crystal; space group; method; unit-cell edge length a [Å]; b-axis lattice constant [Å]; c-axis lattice parameter [Å]
SiC; Imm2; DFT (r2SCAN); 2.933; 3.101; 14.06